Simulation summary

Compound, Space group, lab value, Functional, Result
Hf2Mo2C3, "C2/m, monoclinic", -, "the Boltzmann equation for a metal (r2SCAN, scaled by Ziman's formula, with PBEsol's spin-orbit correction)", "r2SCAN Ziman electron-phonon resistivity at 77 K, SOC-corrected where applicable 3.25 uOhm cm"
MgZn2Sb2, "P-3m1, trigonal", -, r²SCAN, calculated density 5.65 g/cm³; energy relative to the most stable decomposition products 20 meV/atom; crystal binding energy relative to isolated atoms 2.14 eV/atom; electronic density of states at the Fermi level N(E_F) 0.114 per eV per atom
LiTaSe3, C2, -, r2SCAN+rVV10, ΔE_f -1.00 eV/atom
ordered Sc0.25Ga0.75N, "Cm, monoclinic", -, r²SCAN, calculated density 5.31 g/cm³; energy relative to the most stable decomposition products 135 meV/atom; crystal binding energy relative to isolated atoms 4.86 eV/atom
ordered Hg0.25Cd0.75O, "Pmn21, orthorhombic", -, r²SCAN, bulk modulus B 94 GPa
β-dialuminium titanium pentaoxide, -, "thermal conductivity = 2 W/(m K) (orthorhombic, ceramic, 293 K), thermal conductivity = 2 W/(m K)", r²SCAN, "lattice thermal conductivity κ_a at 300 K from r2SCAN BTE calculations 11.27 W m-1 K-1; BTE-calculated b-direction phonon thermal conductivity κ_ph at 300 K in r2SCAN 13.20 W m-1 K-1; c-axis lattice thermal conductivity at 300 K from the Boltzmann transport equation with r2SCAN 12.39 W m-1 K-1; κ-weighted median phonon MFP (r2SCAN, BTE, 300 K) 87.4 nm; direction-averaged phonon thermal conductivity of the isotopically pure crystal at 300 K from the Boltzmann transport equation with r2SCAN 12.32 W m-1 K-1; 4-phonon to total scattering rate ratio for heat-carrying modes (phonon BTE, r2SCAN, 300 K) 9.3 %"
SrCd3O4, "Imm2, orthorhombic", -, r²SCAN, ΔE_f -1.61 eV/atom
chalcopyrite CdSiSb2, -, -, HSE, calculated band-gap energy 0.94 eV
Mg7Ag2, "P-3m1, trigonal", -, r²SCAN, "ρ_ph(300 K) along the best-conducting direction (r2SCAN, SOC-corrected where applicable) 6.63 uOhm cm"
Cd3SeS2, Cc, -, r²SCAN, bulk modulus B 57 GPa
Fe6CoAl, "P4/mmm, tetragonal", -, "Meep, on r2SCAN", extinction ratio of the wire grid at 248 nm 19.8 dB; wire-grid transmittance T at λ = 248 nm 45 %
SnSe2, Fdd2, -, HSE06+D3, magnetic moment per atom 0.00 μB per atom
SbSiTe3, "R-3, rhombohedral", -, GGA-PBEsol, shear modulus 14 GPa; elastic modulus 34 GPa
(110) chalcopyrite zinc tin diarsenide surface, "I-42d, tetragonal", -, r2SCAN+rVV10, VBM depth below vacuum 5.07 eV
PtIrTe3, R-3m, -, r2SCAN+rVV10, shear modulus 28 GPa; elastic modulus 74 GPa
CsGaS2-mC16, -, -, r2SCAN's bands fitted to HSE06's (with spin-orbit coupling), E_CBM − E_VBM of the bands used (HSE06+SOC) 4.29 eV
BiReO4, "Cmcm, orthorhombic", -, r²SCAN, photon-energy span of the optically clear window above the lowest-lying plasmon mode 0.98 eV; hyperbolic window width ΔE 0.90 eV; C* (CIE L*C*h) 25; L* colour parameter 67; a* (redness/greenness) 3; yellowness (b*) 25
YMoN3, "C2/c, monoclinic", -, r²SCAN, calculated density 5.06 g/cm³; energy relative to the most stable decomposition products -63 meV/atom; crystal binding energy relative to isolated atoms 5.94 eV/atom
distorted infinite-layer CaFeO2, -, -, PBEsol+DMFT at 600 K with no U on the anions, DMFT absorption onset (α = 5 μm⁻¹) in the insulating state 1.9 eV; DMFT absorption coefficient at 633 nm 5.5 per μm; R(633 nm) from DMFT 17 %; paramagnetic band gap in the DMFT optical calculation 1.1 eV; DMFT solar absorptance of an insulating film 200 nm thick 50 %
CdPo, F-43m, -, "r2SCAN, intrinsic part, bands filled at 300 K", "σ_SH (r2SCAN) 18 ħ/e S/cm; unconventional spin Hall conductivity (r²SCAN, spin polarisation along the spin flow) 0 ħ/e S/cm"
Sn3GeO5, P21, -, "r2SCAN, harmonic", "lowest zone-center optical phonon frequency from r2SCAN (imaginary modes shown as negative) 33 cm^-1; max. phonon frequency at q = 0 (r2SCAN, without NAC) 757 cm^-1; lowest r2SCAN vibrational frequency among modes that double the unit cell (negative for an imaginary mode) 21 cm^-1; max. imag. phonon freq. (r2SCAN, listed as negative, 0 if none) 0 cm^-1; maximum phonon frequency (r2SCAN) 760 cm^-1; average phonon frequency ⟨ω⟩ calculated with r2SCAN 295 cm^-1"
rock-salt scandium monoselenide, -, -, anisotropic Eliashberg theory in r2SCAN, "T_c (anisotropic Eliashberg, r2SCAN, any SOC correction included) 10.8 K"
MnCo8, "I4/mmm, tetragonal", -, "r2SCAN, from the optical spectrum", intraband plasma frequency 6.28 eV
cadmium carbodiimide, "R-3m, rhombohedral", -, the Bethe-Salpeter equation for an X-ray absorption spectrum (on r2SCAN's bands), Bethe–Salpeter N 1s photoabsorption cross section at the lowest-energy peak 2.15 Mb
MgGa2SnN4, "Pmn21, orthorhombic", -, G0W0 from r2SCAN (with r2SCAN's spin-orbit coupling added), "calculated smallest direct gap from G0W0 with spin-orbit coupling 2.84 eV; calculated ΔE_g (direct minus fundamental, SOC-corrected G0W0) 0.00 eV"
Cs2Ti4O9, C2/m, -, r²SCAN, magnetic moment per atom 0.00 μB per atom
KBa2O, Cmme, -, r2SCAN+rVV10, ΔE_f -1.41 eV/atom
Al4As2O9, "Pbam, orthorhombic", -, r²SCAN, shear modulus 81 GPa; elastic modulus 199 GPa
Ti3NbIr2, P4mm, -, r²SCAN, magnetic moment per atom 0.00 μB per atom
CuZn2TeO6, "Ibca, orthorhombic", -, HSE, IR intensity of the strongest mode (HSE06) 576 km/mol per formula unit; total IR intensity per unit volume (HSE06) 53.69 km/mol per Å³; fraction of the total IR intensity in the strongest line (HSE06) 10 %; highest Γ-point phonon frequency without LO–TO splitting (HSE06) 767 cm^-1
Zr5GaSn3, "P63/mcm, hexagonal", -, "the Boltzmann equation for a metal (r2SCAN, scaled by Ziman's formula, with PBEsol's spin-orbit correction)", "r2SCAN Ziman electron-phonon resistivity at 77 K, SOC-corrected where applicable 11.50 uOhm cm"
ordered Mg0.2Cd0.8Se, "I-4, tetragonal", -, r2SCAN+rVV10, calculated minimum direct band gap 1.45 eV